DFT results

DFT-PBEsol predicts that the (110) face of tetragonal IrNi5Pt4 (space group P4/mmm, no. 123) (7.6 Å slab) has a magnetic moment of 0.3 Bohr magnetons per atom.
EV93 gives tetragonal Cu4Ga2ScTi (space group P4/mmm, no. 123) a magnetic moment of 0.1 Bohr magnetons per atom.
DFT (r2SCAN) gives the (110) face of cubic CoMn2Sn (space group F-43m, no. 216) (8.4 Å slab) a magnetic moment of 2.2 Bohr magnetons per atom.
DFT-PBEsol predicts that the (100) face of tetragonal Co3Ti (space group I4/mmm, no. 139) (3.6 Å slab) has a magnetic moment of 0.6 Bohr magnetons per atom.
v2-sregTM predicts that NdCoAsO (space group P4/nmm) has a magnetic moment of 0.9 Bohr magnetons per atom.
r2SCAN+SOC predicts that the (100) face of tetragonal FeIrSi2Y (space group I-4m2, no. 119) (4.0 Å slab) has a magnetic moment of 0.6 Bohr magnetons per atom.
hybrid DFT (HSE06) gives the (010) face of monoclinic CMn2ScSi2Y (space group Cm, no. 8) (9.2 Å slab) a magnetic moment of 1.0 Bohr magnetons per atom.
LDA+SOC predicts that the (010) face of orthorhombic Ag2BaS4V (space group I222, no. 23) (3.5 Å slab) has a magnetic moment of 0.1 Bohr magnetons per atom.
hybrid DFT (HSE06) gives the (010) face of orthorhombic BiMnO4 (space group Cmmm, no. 65) (13.5 Å slab) a magnetic moment of 0.5 Bohr magnetons per atom.
DFT (LDA) gives orthorhombic SiU (space group Pnma, no. 62) a magnetic moment of 0.5 Bohr magnetons per atom.
DFT (LDA) gives orthorhombic HfO4V (space group Pmc21, no. 26) a magnetic moment of 0.2 Bohr magnetons per atom.
DFT (LDA) predicts that VCrMnSi (space group F-43m) has a magnetic moment of 0.4 Bohr magnetons per atom.
N12 gives MnRuCoSn (space group F-43m) a magnetic moment of 1.0 Bohr magnetons per atom.
DFT (r2SCAN) gives trigonal CoGePt (space group P3m1, no. 156) (remark: doubtful: it relaxed to a cell whose proportions differ from the given one's by over 8%) a magnetic moment of 0.4 Bohr magnetons per atom.
BEEF-vdW predicts that the (110) face of cubic AlDy (space group Pm-3m, no. 221) (5.0 Å slab) has a magnetic moment of 2.4 Bohr magnetons per atom.
DFT-PBEsol predicts that the (110) face of tetragonal Rh5V4 (space group I4/mmm, no. 139) (11.3 Å slab) has a magnetic moment of 0.3 Bohr magnetons per atom.
DFT (r2SCAN) gives monoclinic Al2CoPt (space group P21, no. 4) a magnetic moment of 0.3 Bohr magnetons per atom.
r2SCAN+rVV10 gives a 2D slab of monoclinic MoSe2Te2V (space group Pm, no. 6) (2L) a magnetic moment of 0.1 Bohr magnetons per atom.
HISS gives monoclinic Co2Ni8Zn (space group C2/m, no. 12) (remark: doubtful: the cells may be in different spin or electronic states, so their differences needn't come from the stated change) a magnetic moment of 0.8 Bohr magnetons per atom.
hybrid DFT (HSE06) predicts that the (110) face of Heusler Co2GaNb (8.3 Å slab) has a magnetic moment of 0.6 Bohr magnetons per atom.
DFT-PBEsol gives the (001) face of monoclinic CoGeO3 (space group C2/c, no. 15) (7.4 Å slab) a magnetic moment of 0.6 Bohr magnetons per atom.
DFT (LDA) gives orthorhombic Co4FeSi3 (space group Cmmm, no. 65) a magnetic moment of 0.1 Bohr magnetons per atom.
DFT-PBEsol predicts that cubic As4Fe3Mn8Ni (space group P-43m, no. 215) (remark: doubtful) has a magnetic moment of 0.8 Bohr magnetons per atom.
DFT (LDA) gives Mg2VI6 (space group P-31m) a magnetic moment of 0.3 Bohr magnetons per atom.